mercury(II) hydroxide fluoride (P2_12_12_1, orthorhombic) was studied in r2SCAN meta-GGA (remark: signs depend on the cell's orientation), where its piezoelectric stress coefficient (e14) equals 0.00 C/m², its piezoelectric stress coefficient (e25) equals 0.05 C/m² and its piezoelectric stress coefficient (e36) equals 0.01 C/m².
PZT 75/25 (P1, triclinic) was studied in r2SCAN meta-GGA (remark: signs depend on the cell's orientation), where its piezoelectric stress coefficient (e31) equals -2.94 C/m², its piezoelectric stress coefficient (e32) equals 1.60 C/m², its piezoelectric stress coefficient (e33) equals -3.23 C/m², its piezoelectric stress coefficient (e34) equals 4.99 C/m², its piezoelectric stress coefficient (e35) equals -0.09 C/m² and its piezoelectric stress coefficient (e36) equals 0.27 C/m².
Al2GeO4 (Ama2, orthorhombic) was studied in r2SCAN meta-GGA (remark: signs depend on the cell's orientation), where its piezoelectric stress coefficient (e15) equals 0.04 C/m², its piezoelectric stress coefficient (e24) equals 0.37 C/m², its piezoelectric stress coefficient (e31) equals 0.40 C/m², its piezoelectric stress coefficient (e32) equals 0.76 C/m² and its piezoelectric stress coefficient (e33) equals 0.48 C/m².
Within r2SCAN+U and HSE06, Cr3B7O13Cl (F-43c, cubic) (remark: signs depend on the cell's orientation) is found to have a piezoelectric stress coefficient (e14) of 1.02 C/m².
MgFeCr4O8 (Cm, monoclinic) was studied in r2SCAN+U and HSE06 (remark: signs depend on the cell's orientation), where its piezoelectric stress coefficient (e31) equals -0.14 C/m², its piezoelectric stress coefficient (e32) equals -0.03 C/m², its piezoelectric stress coefficient (e33) equals 0.16 C/m² and its piezoelectric stress coefficient (e35) equals 0.09 C/m².
chalcopyrite copper aluminum sulfide was studied in r2SCAN meta-GGA (remark: signs depend on the cell's orientation), where its piezoelectric stress coefficient (e14) equals 0.14 C/m² and its piezoelectric stress coefficient (e36) equals 0.11 C/m².
GaAlS3 (Cc, monoclinic) was studied in r2SCAN meta-GGA (remark: signs depend on the cell's orientation), where its piezoelectric stress coefficient (e11) equals -0.13 C/m², its piezoelectric stress coefficient (e12) equals -0.10 C/m², its piezoelectric stress coefficient (e13) equals 0.07 C/m², its piezoelectric stress coefficient (e15) equals -0.11 C/m², its piezoelectric stress coefficient (e24) equals -0.14 C/m² and its piezoelectric stress coefficient (e26) equals -0.04 C/m².
Within r2SCAN meta-GGA, Cu2SiSe3 (Cc) (remark: signs depend on the cell's orientation) is found to have a piezoelectric stress coefficient (e11) of 0.05 C/m², a piezoelectric stress coefficient (e12) of 0.01 C/m², a piezoelectric stress coefficient (e13) of -0.06 C/m², a piezoelectric stress coefficient (e15) of -0.01 C/m², a piezoelectric stress coefficient (e24) of 0.02 C/m² and a piezoelectric stress coefficient (e26) of -0.01 C/m².
Cu2InAlSe2S2 (P1, triclinic) was studied in r2SCAN meta-GGA (remark: signs depend on the cell's orientation), where its piezoelectric stress coefficient (e21) equals -0.06 C/m², its piezoelectric stress coefficient (e22) equals -0.04 C/m², its piezoelectric stress coefficient (e23) equals -0.01 C/m², its piezoelectric stress coefficient (e24) equals 0.01 C/m², its piezoelectric stress coefficient (e25) equals -0.15 C/m² and its piezoelectric stress coefficient (e26) equals 0.02 C/m².
Li2MnSiO4 (Pmn21) was studied in r2SCAN+U and HSE06 (remark: signs depend on the cell's orientation), where its piezoelectric stress coefficient (e15) equals -0.28 C/m², its piezoelectric stress coefficient (e24) equals -0.32 C/m², its piezoelectric stress coefficient (e31) equals -0.52 C/m², its piezoelectric stress coefficient (e32) equals -0.42 C/m² and its piezoelectric stress coefficient (e33) equals 0.95 C/m².
Within r2SCAN meta-GGA, CsLiSO3·2H2O (Cm, monoclinic) (remark: signs depend on the cell's orientation) is found to have a piezoelectric stress coefficient (e31) of 0.31 C/m², a piezoelectric stress coefficient (e32) of -0.10 C/m², a piezoelectric stress coefficient (e33) of -0.20 C/m² and a piezoelectric stress coefficient (e35) of -0.04 C/m².
Within r2SCAN+U and PBEsol+U, Sr3Cr2TiO9 (C2, monoclinic) (remark: signs depend on the cell's orientation) is found to have a piezoelectric stress coefficient (e34) of 0.16 C/m² and a piezoelectric stress coefficient (e36) of 0.05 C/m².
Within r2SCAN meta-GGA, BaGeTeO6 (P-6c2, hexagonal) (remark: signs depend on the cell's orientation) is found to have a piezoelectric stress coefficient (e22) of -0.09 C/m².
Ti2Ru3Sb2 (R3m) was studied in r2SCAN meta-GGA (remark: signs depend on the cell's orientation), where its piezoelectric stress coefficient (e15) equals 0.60 C/m², its piezoelectric stress coefficient (e22) equals 1.01 C/m², its piezoelectric stress coefficient (e31) equals 0.19 C/m² and its piezoelectric stress coefficient (e33) equals -0.78 C/m².
Within r2SCAN+rVV10 and r2SCAN, Sn2P2Se6 (Pc) (remark: signs depend on the cell's orientation) is found to have a piezoelectric stress coefficient (e11) of -0.58 C/m², a piezoelectric stress coefficient (e12) of -0.62 C/m², a piezoelectric stress coefficient (e13) of -0.31 C/m², a piezoelectric stress coefficient (e15) of 0.51 C/m², a piezoelectric stress coefficient (e24) of 0.37 C/m² and a piezoelectric stress coefficient (e26) of -0.22 C/m².
Within r2SCAN meta-GGA, GaSi3C3N (Pm, monoclinic) (remark: signs depend on the cell's orientation) is found to have a piezoelectric stress coefficient (e11) of 0.46 C/m², a piezoelectric stress coefficient (e12) of -0.16 C/m², a piezoelectric stress coefficient (e13) of -0.19 C/m², a piezoelectric stress coefficient (e15) of -0.04 C/m², a piezoelectric stress coefficient (e24) of 0.05 C/m² and a piezoelectric stress coefficient (e26) of -0.05 C/m².